Computed values

## C15H14BrN [Cc, No. 9]
r²SCAN+rVV10 results
mean Bader effective charge Q_B of C: 0.05 e
mean Bader effective charge Q_B of H: 0.05 e
mean Bader effective charge Q_B of N: -1.29 e
mean Bader effective charge Q_B of Br: -0.09 e

## LiAgI2 [P3m1]
r²SCAN+rVV10 results
mean Bader effective charge Q_B of Li: 0.89 e
mean Bader effective charge Q_B of Ag: 0.34 e
mean Bader effective charge Q_B of I: -0.61 e

## Ba2OBr2 [Ibam, No. 72]
r²SCAN+rVV10 results
mean Bader effective charge Q_B of Ba: 1.52 e
mean Bader effective charge Q_B of O: -1.42 e
mean Bader effective charge Q_B of Br: -0.82 e

## Zr6PdAu5 [C2/m]
r²SCAN results
mean Bader effective charge Q_B of Zr: 1.47 e
mean Bader effective charge Q_B of Pd: -1.28 e
mean Bader effective charge Q_B of Au: -1.51 e

## Co4Zn5 [I4/mmm]
r²SCAN results
mean Bader effective charge Q_B of Co: -0.06 e
mean Bader effective charge Q_B of Zn: 0.05 e

## Ni3ZnGa2 intermetallic [P4/mmm, No. 123]
r²SCAN results
mean Bader effective charge Q_B of Ni: -0.31 e
mean Bader effective charge Q_B of Zn: 0.25 e
mean Bader effective charge Q_B of Ga: 0.35 e

## potassium lead manganese chloride KPbMnCl5 [C2/c, No. 15]
r²SCAN+U+rVV10 results
mean Bader effective charge Q_B of K: 0.88 e
mean Bader effective charge Q_B of Pb: 1.35 e
mean Bader effective charge Q_B of Mn: 1.42 e
mean Bader effective charge Q_B of Cl: -0.73 e

## yttrium nickel iridium silicide Y2NiIr3Si4 [P-4m2, No. 115]
r²SCAN results
mean Bader effective charge Q_B of Y: 1.81 e
mean Bader effective charge Q_B of Ni: -0.28 e
mean Bader effective charge Q_B of Ir: -2.37 e
mean Bader effective charge Q_B of Si: 0.94 e